formula & space group & measured & method & remark & energy of formation [eV per atom] \\
\hline
monoclinic La4AlSiNO8 & P2_1/c & - & HSE06 & - & -3.24 \\
orthorhombic Co5Al6 & Immm & - & PET-OMat-S (machine-learned potential) & - & -0.55 \\
trigonal Ni4Cu5Sn3 & P3m1 & - & rMS-RPBEl & doubtful: it includes the strain energy of another functional's geometry & -0.07 \\
tetragonal ordered CaHf0.5Ti0.5O3 & I4/m & - & LAK & doubtful: it includes the strain energy of another functional's geometry & -3.59 \\
rhombohedral Pb7S3SeTe3 & R3m & - & TM & doubtful: it includes the strain energy of another functional's geometry & -0.49 \\
CaPS3 & R-3 & - & PET-OMat-S+D3(BJ) (machine-learned potential) & - & -1.15 \\
PbGe2SeTe2 & Immm & - & PET-OMat-S (machine-learned potential) & - & -0.20 \\
SnPbSi6C4Ge4 & Amm2 & - & OFR2 & doubtful: it includes the strain energy of another functional's geometry & 0.34 \\
rhombohedral antimony selenide & - & Sb2Se3 (Pnma): formation enthalpy = -30.5 kcal/mol (298 K, high-temperature calorimetry) & LDA & doubtful: it includes the strain energy of another functional's geometry & -0.25 \\
rhombohedral ordered Ba0.5Sr0.5HfO3 & R3m & - & PBEsol & doubtful & -3.40 \\
orthorhombic Sn2BiSbSe5 & Cmc2_1 & - & PET-OMAD-S (machine-learned potential) & - & -0.28 \\
trigonal Ag4CuIn3 & P3m1 & - & MACE-MPA-0 (machine-learned potential) & - & 0.06 \\
cubic Na3VTe4 & I-43m & - & HSE06 & - & -0.68 \\
trigonal Ti2SiWC4 & P3m1 & - & PBEsol & - & 0.03 \\
monoclinic Al6N2P3Sb & Pm & - & r2SCAN & - & -0.66 \\
cubic VW & Pm-3m & - & r2SCAN & - & -0.08 \\